Within harmonic transition-state theory on r2SCAN+rVV10//rev-vdW-DF2, the formation of 2 H* from surface-bound H₂ on the (211) facet of Rh with CH₂CHCH₂ already adsorbed at an areal density of 2.8 nm⁻² (1.07 nm² surface supercell) (remark: the same calculation in rev-vdW-DF2 missed its lab check on clean surfaces' barriers; the barrier may be too high, as the path starts above the reactants' lowest state; the slab's lower magnetic state isn't used) is found to have a log10 of the reverse reaction rate per site in s⁻¹ at unit coverages and 300 °C of 6.8 and a decadic logarithm of the reactive sticking coefficient at 300 °C in the absence of blocking by the layer of 0.0.

Within harmonic transition-state theory on optB88-vdW//rev-vdW-DF2, the dissociation of adsorbed HCOOH into adsorbed CHOH and O on Ru(101̄5) with 1.8 preadsorbed ethylbenzene molecules per nm² (1.69 nm² cell, PhEt: ethylbenzene) (remark: the same calculation in rev-vdW-DF2 missed its lab check on clean surfaces' barriers) is found to have a log10 of the reverse reaction rate per site in s⁻¹ at unit coverages and 300 °C of -0.2.

Within harmonic transition-state theory on rev-vdW-DF2, the reaction Al(CH3CH(CH2)CH3)(Cp)* → Al(CH3CH(CH2)CH3)* + (Cp)* on Al-terminated NiAl(100) (remark: this method missed its lab check on barriers; no saddle, as the path falls straight to the products) is found to have a log10 of the reverse reaction rate per site in s⁻¹ at unit coverages and 300 °C of 1.9.

Within harmonic transition-state theory on r2SCAN+rVV10//rev-vdW-DF2, the reaction SiH2I2* → SiH2I* + I* on Si-terminated C54-TiSi2(111) precovered with 4.4 CH3CH(CH3)O per nm² (1.36 nm² cell) (remark: the same calculation in rev-vdW-DF2 missed its lab check on clean surfaces' barriers; the surface itself rearranges; the layer rearranges into a higher form than its reference, and a lower one may exist; the layer has a lower arrangement that the search missed; counts from the reactant's rearranged layer; the top may be too high, as its layer is in a higher form than the reactant's; the search may have missed a lower arrangement of the layer; getting through the layer probably has a higher barrier; no saddle, and the path may rise further) is found to have a log10 of the reverse reaction rate per site in s⁻¹ at unit coverages and 300 °C of 1.4.

the reaction Si3H8* → SiH3SiH2* + SiH3* on Ru/Si-terminated CsCl-type RuSi(110) precovered with 2.1 tmm per nm² (0.97 nm² cell, tmm: trimethylenemethane) was studied in harmonic transition-state theory on optB88-vdW//rev-vdW-DF2 (remark: the same calculation in rev-vdW-DF2 missed its lab check on clean surfaces' barriers; a bond is so stretched that an adsorbate may be little more than its pieces; the barrier may be far too high, as the path may not begin at the reactant's lowest pose; the layer rearranges into a higher form than its reference, and a lower one may exist), where its log10 of the reverse reaction rate per site in s⁻¹ at unit coverages and 300 °C equals -7.0.

the Mo₃Si(110) surface reaction MoBr₃* → MoBr₂* + Br* (Si-terminated slab, 17.7 at./nm² of preadsorbed Si) (1.35 nm² surface supercell) was studied in harmonic transition-state theory on optB88-vdW//rev-vdW-DF2 (remark: the same calculation in rev-vdW-DF2 missed its lab check on clean surfaces' barriers; the surface itself rearranges; the search may have missed a lower arrangement of the layer), where its log10 of the reverse reaction rate per site in s⁻¹ at unit coverages and 300 °C equals 9.5.

the reaction Al(CH3CH(CH2)CH3)(EtCp)* → Al(EtCp)* + CH3CH(CH2)CH3* on Al-terminated Ni2Al3(10-11) was studied in harmonic transition-state theory on optB88-vdW//rev-vdW-DF2 (remark: the same calculation in rev-vdW-DF2 missed its lab check on barriers), where its log10 of the reverse reaction rate per site in s⁻¹ at unit coverages and 300 °C equals 3.8.

the conversion of surface-bound cyclo[CH(SiCl₂)CHCHCHCH] to surface-bound cyclo[CH(SiCl)CHCHCHCH] and one chlorine adatom on the scandium/silicon-terminated (010) face of ScSi (cell edges c < a < b) was studied in harmonic transition-state theory on rev-vdW-DF2 (remark: this method missed its lab check on barriers; the saddle is mainly another motion than the bond's breaking; further bonds break past the saddle), where its log10 of the reverse reaction rate per site in s⁻¹ at unit coverages and 300 °C equals 5.6.

Within harmonic transition-state theory on RPBE//rev-vdW-DF2, the elementary step SiH₃CH₃* → CH₃* + SiH₃* on NiSi(111) (Ni/Si termination) precovered with 1.9 acetylacetonate per nm² (1.54 nm² cell, acac: acetylacetonate) (remark: only an estimate, as no saddle converged) is found to have a log10 of the reverse reaction rate per site in s⁻¹ at unit coverages and 300 °C of -9.6 and a decadic logarithm of the reactive sticking coefficient at 300 °C in the absence of blocking by the layer of -22.1.

Within harmonic transition-state theory on rev-vdW-DF2, the reaction Si₃H₈* → SiH₃SiH₂SiH₂* + H* on Ni-terminated δ-Ni₂Si(100) (axes b < a < c) precovered with 5.7 CO per nm² (1.05 nm² surface supercell) (remark: this method missed its lab check on clean surfaces' barriers; the layer rearranges into a higher form than its reference, and a lower one may exist) is found to have a log10 of the reverse reaction rate per site in s⁻¹ at unit coverages and 300 °C of 9.7 and a decadic logarithm of the reactive sticking coefficient at 300 °C in the absence of blocking by the layer of 0.0.

the reaction CH3CH2OH* → CH3CH2O* + H* on Ir(111) precovered with 1.9 hfac per nm² (1.61 nm² cell, hfac: hexafluoroacetylacetonate) was studied in harmonic transition-state theory on RPBE//rev-vdW-DF2, where its log10 of the reverse reaction rate per site in s⁻¹ at unit coverages and 300 °C equals 11.0.

the reaction CH3OH* → CH3O* + H* on Mo(321) precovered with 3.6 N(CH3)2 per nm² (1.11 nm² cell) was studied in harmonic transition-state theory on RPBE//rev-vdW-DF2, where its log10 of the reverse reaction rate per site in s⁻¹ at unit coverages and 300 °C equals -3.5.